Computed values

Crystal & System & Method & Result \\
\hline
vacancy-compensated Ba-doped Pca2₁ HfO$_2$, Ba on 3.12% of cation sites and vacancies on 1.56% of O sites & epitaxial constraint: polar phase (001), biaxial strain -3%, orientation of lowest energy for this phase, 1 SQS, Hf$_{31}$BaO$_{63}$ & r²SCAN+rVV10 & effective coordination number around Ba 6.8; mean bond distance of Ba to its bonded neighbours 2.589 Å; effective coordination number around Hf 6.6; mean bond distance of Hf to its bonded neighbours 2.121 Å; effective coordination number around O 3.3; mean bond distance of O to its bonded neighbours 2.120 Å \\
polar orthorhombic (Pca21) ZrO2 with Ba on 3.12% of the cation sites and compensating vacancies on 1.56% of the O sites & clamped to the polar phase's (111) plane at 0% biaxial strain, in its own lowest orientation, one quasi-random Zr31BaO63 cell & r²SCAN+rVV10 & effective coordination number around Ba 7.0; mean bond distance of Ba to its bonded neighbours 2.600 Å; effective coordination number around Zr 6.6; mean bond distance of Zr to its bonded neighbours 2.143 Å; effective coordination number around O 3.3; mean bond distance of O to its bonded neighbours 2.143 Å \\